DFT results

Formula & Space group & Theory & Plasma frequency [eV] & Rms Fermi velocity [×10⁵ m/s] & Resistivity times mean free path [×10⁻¹⁶ Ω m²] & Lowest plasma frequency [eV] & Highest plasma frequency [eV] & Resistivity times mean free path along best axis [×10⁻¹⁶ Ω m²] \\
\hline
Cu$_{4}$Au$_{4}$Al$_{3}$ & I4/mmm, no. 139 & r2SCAN & 6.44 & 9.42 & 11.8 & 4.29 & 7.28 & 9.35 \\
CaRhSi$_{2}$ & Pnma, no. 62 & r2SCAN & 3.30 & 4.01 & 19.6 & 2.25 & 4.45 & 11.9 \\
La5Cu2Ga5 & C2/m & r2SCAN & 2.54 & 2.84 & 23.1 & 1.82 & 3.21 & 15.1 \\
Sr$_{3}$Pd$_{8}$Au & R$\bar{3}$m, no. 166 & r2SCAN & 2.57 & 3.05 & 28.2 & 1.82 & 2.87 & 22.7 \\